{"compound": "ordered Zr₁.₅Ti₀.₅N", "space_group": "Amm2", "system": "(010) surface, 11.5 Å film", "method": "GGA-PBE", "workfunction [eV]": 3.35}
{"compound": "α-ZrSi", "space_group": "Pnma", "system": "(100) surface, 3.5 Å film", "method": "GGA-PBEsol", "workfunction [eV]": 2.64}
{"compound": "ScS", "system": "(110) slab, about 11 Å thick, with La for the outermost Sc", "method": "GGA-PBEsol", "workfunction [eV]": 2.19}
{"compound": "SnIn", "space_group": "P6₃/mmc", "system": "(10-10) surface, 8.0 Å film", "method": "revPBE", "workfunction [eV]": 4.00}